DFT results

compound; case; functional; Seebeck coefficient at 900 K and a carrier concentration of 1e+21 cm⁻³ [μV K⁻¹]
cubic La₂O₃; electrons in the conduction band; HSE06 + SOC; -61